{"compound": "CH2CH(C)O* → CHCH(C)O* + H* on Rh(211)", "method": "rev-vdW-DF2", "C–H distance in the transition state, breaking bond [Å]": 1.48, "ν_imag of the transition state (magnitude, slab frozen) [cm-1]": 805, "q_ads(TS), net Bader charge [e]": -0.84, "ZPE difference between transition state and initial state [eV]": -0.20}
{"compound": "(CH3)3CNH2* → CH3C(CH2)(CH3)NH2* + H* on Mo(110) already carrying 3.6 × 10¹⁴ PF3/cm²", "system": "1.12 nm² surface supercell", "method": "rev-vdW-DF2", "C–H distance in the transition state, breaking bond [Å]": 1.56, "ν_imag of the transition state (magnitude, slab frozen) [cm-1]": 1046, "q_ads(TS), net Bader charge [e]": -0.18, "ZPE difference between transition state and initial state [eV]": -0.16}
{"compound": "reaction Ru(PhEt)* → Ru(cyclo[C(CHCH3)CHCHCHCHCH])* + H* on Ru(0001)", "system": "PhEt: ethylbenzene", "method": "rev-vdW-DF2", "C–H distance in the transition state, breaking bond [Å]": 1.61, "ν_imag of the transition state (magnitude, slab frozen) [cm-1]": 875, "q_ads(TS), net Bader charge [e]": 0.00, "ZPE difference between transition state and initial state [eV]": -0.19}
{"compound": "the reaction Ir(acac)2* → Ir(CH3C(O)CC(CH3)O)(acac)* + H* on Ir(211)", "system": "acac: acetylacetonate", "method": "rev-vdW-DF2", "C–H distance in the transition state, breaking bond [Å]": 1.59, "ν_imag of the transition state (magnitude, slab frozen) [cm-1]": 919, "q_ads(TS), net Bader charge [e]": -0.52, "ZPE difference between transition state and initial state [eV]": -0.18}